DFT results

Y₆Mg₂₃Sb (yttrium magnesium antimonide) [Fm3̄m, No. 225]; r2SCAN; colour CIELAB (L*) 84; colour CIELAB (a*) 0.00; colour CIELAB (b*) -2; colour CIELAB (C*) 2
Sr₂MnPdO₆ (strontium manganese palladium oxide) [R3̄, No. 148]; r2SCAN+U; calculated band gap 0.2 eV
Ni3PdPt [C2/m]; r2SCAN + SOC; magnetic anisotropy constant 0.98 MJ/m³; magnetic anisotropy energy 0.13 meV per magnetic atom; magnetic anisotropy field 4.3 T; magnetic hardness parameter 1.95; bound on the energy product 64 kJ/m³; spin magnetisation 0.57 T
Ca₂GaSbP [P2₁/m, No. 11]; r2SCAN+rVV10; resistivity times mean free path along worst axis 66.8 ×10⁻¹⁶ Ω m²
GaPaTe (gallium protactinium telluride) [I4/mmm, No. 139]; r2SCAN+rVV10; energy of formation -0.7 eV/atom
Ta3Se4 [C2/m]; r2SCAN; calculated band gap 0.0 eV
MgHfRh₂ intermetallic [Fm3̄m, No. 225]; r2SCAN (remark: metallic, and in good metals electrons carry most of the heat); bulk over shear modulus 2.15; longitudinal sound speed 5.10 km/s; transverse sound speed 2.73 km/s; mean sound speed 3.05 km/s; Debye temperature 362 K; minimum lattice thermal conductivity 0.93 W/(m K)
Sc5Ir3 [C2/m]; r2SCAN; electrons per atom (filled shells, Sc 3d) 1.8; band centre from the Fermi level (filled shells, Sc 3d) -2.39 eV; electrons per atom (filled shells, Ir 5d) 8.2; band centre from the Fermi level (filled shells, Ir 5d) -2.89 eV